Calculated properties

Formula, Symmetry, System, Theory, Remark, Energy difference ΔE with respect to the wurtzite phase [meV per atom]
ZnO, F-43m, -, rigid-ion Morse (force field), doubtful: it includes the strain energy of another functional's geometry, 18.54
B1 CdS, -, -, LDA, -, 73.18
GaN, P6_3/mmc, -, PBE, -, 609.8
InN, P6_3/mmc, -, PBE+D4, doubtful: it includes the strain energy of another functional's geometry, 336.1
layered hexagonal AlN, P63/mmc, started as P63/mmc, SCAN, -, 109.2
h-BN, P63/mmc, started as P63/mmc, PET-OMat-S (machine-learned potential), doubtful: it includes the strain energy of another functional's geometry, -61.92